Crystal, Symmetry, Functional, Free-ion μ_eff of the f ion at 300 K [Bohr magnetons]
terbium disulfide, P2_1/c, the free ion's multiplets, 9.7
EuRhIr, Imma, the free ion's multiplets, 3.1
EuO7RbTa2, P4/mmm, the free ion's multiplets, 3.1
EuF5Ga, P2_1, the free ion's multiplets, 7.9
B-type neodymium oxide, -, the free ion's multiplets, 3.7
EuMoNO3, Cc, the free ion's multiplets, 3.1
U2RhC2, I4/mmm, the free ion's multiplets, 3.7
KYbSi2O6, C2/c, the free ion's multiplets, 4.5
Sm5CuBi3, P63/mcm, the free ion's multiplets, 1.6
EuK2NbO4S, P4/nmm, the free ion's multiplets, 3.1
KMg2O4Yb, P4/mmm, the free ion's multiplets, 4.5
Mg11Ru2Tb3, P4/mmm, the free ion's multiplets, 9.7
A-type gadolinium oxide, -, the free ion's multiplets, 7.9